DFT results

At the HSE level, trigonal RbIrCdH$_{6}$ (P312, trigonal) shows a calculated electronic band gap of 3.86 eV.
According to HSE, monoclinic Y$_{3}$UZr$_{2}$N$_{6}$ (C2/m, monoclinic) has a calculated electronic band gap of 0.00 eV.
According to HSE, monoclinic Ca$_{3}$Hf$_{2}$ZrP$_{6}$ (C2/m, monoclinic) has a calculated electronic band gap of 0.00 eV.
At the r²SCAN level, FeNi4Cu2 (C2/m) shows a calculated electronic band gap of 0.00 eV.
At the HSE level, tetragonal AgIO$_{4}$ (silver periodate) (I4$_{1}$/a, tetragonal) shows a calculated electronic band gap of 1.66 eV. Measurements on it find a band gap of 1.69 eV (direct).
According to r²SCAN, monoclinic Ca$_{6}$MgIn$_{3}$ (P2$_{1}$/m, monoclinic) has a calculated electronic band gap of 0.00 eV.
According to HSE, monoclinic Ac$_{2}$CdTcO$_{6}$ (C2/m, monoclinic) has a calculated electronic band gap of 3.34 eV.
According to r²SCAN, monoclinic Co$_{4}$Ni$_{2}$Rh$_{3}$ (C2/m, monoclinic) has a calculated electronic band gap of 0.00 eV.
According to r²SCAN, monoclinic MgIr$_{2}$Cu (C2/m, monoclinic) has a calculated electronic band gap of 0.00 eV.
According to r²SCAN+rVV10, monoclinic LiNb$_{2}$Cl$_{6}$ (C2/m, monoclinic) has a calculated electronic band gap of 0.00 eV.
At the HSE level, orthorhombic RaYbCuS$_{3}$ (Cmcm, orthorhombic) shows a calculated electronic band gap of 1.39 eV.
According to HSE, triclinic C$_{20}$H$_{22}$F$_{6}$S$_{2}$Sb (P-1, triclinic) has a calculated electronic band gap of 1.18 eV.